Formula	Space group	Case	Functional	Long-wavelength refractive index from DMFT
niobium vanadium oxide (Nb2VO4)	Pnnm	double counting: following, bands: r2scan, kelvin: 600, wavelength: 633	r²SCAN+DMFT at 600 K with no U on the anions, paramagnetic, at long wavelengths	3.04